Calculated properties

Task: estimate the r²SCAN result for cleavage through a sheet of Cr on Cu sites in the (100) plane of Cu (space group Fm-3m) (3.92 Cr per nm² or 1 per 4 primitive cells of the plane, neutral cell, cut between atomic planes 1.79 Å apart, with Cr on the relaxed surface after cleaving).
Answer: E_vac − E_F (of the face with Cr) 4.34 eV

Q: What does r²SCAN give for cleavage through a sheet of Se on Rh sites in the (111) plane of Rh (space group Fm-3m) (4.0 Se per nm² or 1 per 4 primitive cells of the plane, neutral cell, cut between atomic planes 2.19 Å apart, with Se on the relaxed surface after cleaving) (remark: r2SCAN probably overstates the clean faces' magnetism)?
A: The E_vac − E_F (of the face with Se) is 4.94 eV.

Task: estimate the r²SCAN result for a Sc(10-10) slab (space group P63/mmc) (17.3 Å slab, relaxed in the 1×1 cell, cut between atomic planes 1.92 Å apart) (remark: a lower, probably false magnetic state was set aside).
Answer: E_vac − E_F 3.62 eV
When Sc (hcp, P63/mmc) is measured, the work function is 3.5 eV.

Q: What does r²SCAN give for cleavage through a sheet of Se on Ru sites in the (0001) plane of Ru (space group P63/mmc) (3.95 Se per nm² or 1 per 4 primitive cells of the plane, neutral cell, cut between atomic planes 2.13 Å apart, with Se on the relaxed surface after cleaving)?
A: The E_vac − E_F (of the face with Se) is 4.82 eV.

Q: What does RPBE on rescaled PBEsol geometries give for a W(501) slab (space group Im-3m) (unreconstructed, vicinal to (100)) (remark: not checked against measurements)?
A: The E_vac − E_F is 3.87 eV.
As measured, W (Im-3m) has a work function of 4.6 eV (polycrystal, approximate value).

Q: What does r²SCAN give for a MoC(0001) slab (space group P-6m2) (WC-type structure, 16.9 Å slab, relaxed in the 1×1 cell, cut between atomic planes 1.41 Å apart, with Mo outermost on one side and C on the other)?
A: The E_vac − E_F (on the side cut with Mo outermost) is 4.77 eV and the E_vac − E_F (on the side cut with C outermost) is 6.28 eV.

Task: estimate the r²SCAN result for an AuSn(0001) slab (space group P63/mmc) (NiAs-type structure, 16.8 Å slab, relaxed in the 1×1 cell, cut between atomic planes 1.40 Å apart, with Sn outermost on one side and Au on the other) (remark: the clean faces are a reconstruction, which may need heat to form).
Answer: E_vac − E_F (on the side cut with Sn outermost) 4.33 eV and E_vac − E_F (on the side cut with Au outermost) 4.05 eV

Task: estimate the r²SCAN result for cleavage through a sheet of interstitial F in the (100) plane of Mo (space group Im-3m) (2.52 F per nm² or 1 per 4 primitive cells of the plane, neutral cell, cut between atomic planes 1.58 Å apart, with F on the relaxed surface after cleaving) (remark: r2SCAN probably overstates the clean faces' magnetism).
Answer: E_vac − E_F (of the face with F) 4.41 eV